First-principles data

BAlAsBi (P3m1) by LDA → density of states N(E) averaged over approximately EF ± 0.2 eV 0.367 states/eV per atom, average Fermi velocity 8.828 10⁵ m/s
CrSi2-type TaGe2, uniaxial strain ε = +3% along [0001] by optB88-vdW → density of states N(E) averaged over approximately EF ± 0.2 eV 0.420 states/eV per atom, σ_uniaxial (tensile > 0) 9.503 GPa
AlCuNiPt (P4mm) by WC → density of states N(E) averaged over approximately EF ± 0.2 eV 0.492 states/eV per atom, average Fermi velocity 4.484 10⁵ m/s
Pt2Si3 (P63/mmc), +2.4% (0001) biaxial strain by RPBE → density of states N(E) averaged over approximately EF ± 0.2 eV 0.325 states/eV per atom, strain energy Es 17.17 meV atom⁻¹, half-trace of the in-plane stress tensor (compression negative) 6.709 GPa
MoW2 (Fmmm) by PBE → density of states N(E) averaged over approximately EF ± 0.2 eV 0.486 states/eV per atom
WNbC2 (R-3m) by AM05 → density of states N(E) averaged over approximately EF ± 0.2 eV 0.428 states/eV per atom, average Fermi velocity 6.971 10⁵ m/s
SnRh4As (R-3m) by LDA → density of states N(E) averaged over approximately EF ± 0.2 eV 0.569 states/eV per atom
Rh3Ti (Pm-3m) by PBE → density of states N(E) averaged over approximately EF ± 0.2 eV 0.867 states/eV per atom, average Fermi velocity 4.199 10⁵ m/s
NiCuAl (I4mm) by PBE → density of states N(E) averaged over approximately EF ± 0.2 eV 0.468 states/eV per atom, average Fermi velocity 6.277 10⁵ m/s
TlInPt (F-43m) by PBE → density of states N(E) averaged over approximately EF ± 0.2 eV 0.430 states/eV per atom, average Fermi velocity 9.138 10⁵ m/s
PtNaGe3 (I4mm) by PBEsol (remark: doubtful) → density of states N(E) averaged over approximately EF ± 0.2 eV 0.383 states/eV per atom
TiHfSi4 (F222), pressurized to 2.5 GPa by PBE → density of states N(E) averaged over approximately EF ± 0.2 eV 0.346 states/eV per atom